Calculations on Li2CoF4 (P-1) with r2SCAN yield an atomic volume of 9.8 A^3/atom.

With PBE, we obtain for TmTa3O6 (P-62m) (remark: 4f moments left out) a net magnetic moment μ of 0.00 Bohr magnetons per atom.

Calculations on BiAsO4 (I4_1/a) with HSE06 yield a formation energy per atom of -1.29 eV per atom. In experiments on BiAsO4 (phase not stated), the formation enthalpy is -795.21 kJ/mol (298.15 K).

Calculations on Fe2F5 (C2/c) with r2SCAN+U yield a largest local moment of 4.05 μB, a μ0M of 0.00 T and an energy change from FM to the most stable non-FM ordering of -73 meV per magnetic atom.